DFT results

rev-vdW-DF2 run on SF4 on Ru(0001) precovered with 0.25 ML O in hcp sites, (2×2) cell, adsorbed without dissociation, 0.99/nm² (remark: not checked against measurements; at best metastable, as a reacted form is lower in r2SCAN+rVV10; a bond of the surface opens) finished: adsorption energy (negative if bound) = -0.70 eV
HSE06 on r²SCAN geometries run on InGaZnO4 (amorphous), Ga atom (bonded to 4 O; 3.28 Å from the defect) at interstitial H (charge -1; as H on metal; nearest metals Zn at 1.6 Å, Zn at 1.7 Å, In at 3.2 Å, In at 3.2 Å and Ga at 3.3 Å) (remark: such values missed their lab check; a learned potential made the glass; usually not the lowest form at this charge) finished: quadrupole coupling C_Q of ⁷¹Ga = -11.7 MHz
transition-state theory on ωB97M-V//r²SCAN+rVV10 run on Si(100)-(2×1) slab fully H-capped at the dimers, one H per dimer atom, etch step (*Si)2(*SiH)SiH + HBr(g) → (*Si)2(*SiH)SiBr + H2(g) (HBr replacing H), 1.18 nm² surface cell (remark: r2SCAN+rVV10 missed its lab check on barriers) finished: log10 of the rate of crossing the barrier in s⁻¹ (from the gas at 1 Torr, per free site, 25 °C) = -15.7, log10 of the rate of crossing the barrier in s⁻¹ (from the gas at 1 Torr, per free site, 250 °C) = -7.6, log10 of the rate of crossing the barrier in s⁻¹ (from the gas at 1 Torr, per free site, 600 °C) = -3.2, log10 of the rate constant of crossing the barrier in s⁻¹ (from the adsorbed state, 25 °C) = -8.9, log10 of the rate constant of crossing the barrier in s⁻¹ (from the adsorbed state, 250 °C) = 0.2
r²SCAN + Boltzmann transport run on CsCl-type NiAl(110) roughened by a compact island of about half a monolayer of its own atoms, simulation cell covering 93 Å² of surface (remark: this method missed its lab check on pure metals) finished: diffuseness 1 - p of electron scattering (share of drift momentum lost, 0 if specular) = 0.777, added resistivity times thickness per surface of a thick film (averaged over current directions) = 10.75 μΩ cm nm, added resistivity times thickness per surface of a thick film (current along [001]) = 8.37 μΩ cm nm, added resistivity times thickness per surface of a thick film (current along [1-10]) = 13.14 μΩ cm nm
PBEsol ΔSCF on r²SCAN+rVV10 geometries run on amorphous SiO2 bearing 4.1 OH groups per square nanometer, Ta atom (bonded to 5 Cl, and to O of the surface) of intact adsorbed TaCl5, 0.69 nm⁻² coverage (remark: its lab check passed, but had no case like this; one small patch, and a learned potential made the glass; the surface is metastable, as it has a lower form; its calibration, in a metal, may not carry over; less sure for a transition metal in a compound) finished: core-level Ta 4f7/2 binding energy (from the vacuum level of the adsorbate-free surface, calibrated to one measured line) = 32.21 eV
r²SCAN+rVV10 run on O at the Te position paired with a vacancy of Te across the layer in a free-standing 2H-MoTe2 monolayer finished: most stable charge with Fermi level in mid gap = 0.00 e
r²SCAN on r²SCAN+rVV10 geometries run on amorphous phase of Al2O3, reaction Al-O + H2 → Al-H + H-O of one molecule with one Al-O bond, average of 3 typical bonds (remark: the same calculation in r2SCAN+rVV10 missed its lab check on reaction energies; a learned potential made the glass; the search is unsure in glasses with a metal; many such bonds gave no path; at some sites the attacked bond doesn't fully break) finished: reaction energy (from the free gas and the empty glass, negative if favourable) = 1.91 eV
rev-vdW-DF2//r²SCAN+rVV10 run on clean Cu(111), ethanethiol adsorbed, 0.88 nm² supercell (remark: this method missed its lab check on desorption) finished: molecular adsorption energy (negative if bound) = -0.74 eV
rev-vdW-DF2//r²SCAN+rVV10 run on amorphous HfO2 surface bearing 6.7 OH groups per nm², reaction Hf(NMe2)4 → HfC8H24N4(H)* (in which the surface's O-H bond parts, with what it took from the surface in brackets; Hf(NMe2)4 = tetrakis(dimethylamido)hafnium) at a full inhibitor layer of 2,2,6,6-tetramethyl-3,5-heptanedione (enol) (bound by Hthd + OH* → C11H19O2* + H2O; 1.7 per nm²), 1.19 nm² supercell (remark: not checked against measurements; one patch of a glass that a learned potential made) finished: transition-state energy (relative to the separated reactants) = 1.21 eV, activation barrier (from the adsorbed state) = 1.78 eV, shift of the transition-state energy by the inhibitor (inhibited less uninhibited surface, each at its best site) = 3.09 eV, reaction energy (from the separated reactants to the adsorbed products) = -0.36 eV
RPBE//rev-vdW-DF2 run on elementary step NH2* + O* → NH* + OH* on Mo(321) finished: activation barrier from the separately adsorbed reactants = 1.27 eV